Simulation summary

GGA-PBE predicts that GeCTe<sub>4</sub> in C2, No. 5 has a formation energy of 0.52 eV/atom. GGA-PBEsol gives Na<sub>4</sub>CdTl<sub>3</sub> in P-4m2, No. 115 (-3% biaxial (100) strain at constant perpendicular cell length) a density of states within about 0.2 eV of the Fermi level of 0.256 states/eV per atom. EAM (force field) predicts that CoNiAl<sub>2</sub> in P4/mmm, No. 123 ((001) plane strained biaxially by +2%) has a volume of 11.8 Å³/atom. GGA-PBE gives MgLi<sub>2</sub>SiS<sub>4</sub> in Pmn2<sub>1</sub>, No. 31 a volume of 20.5 Å³/atom.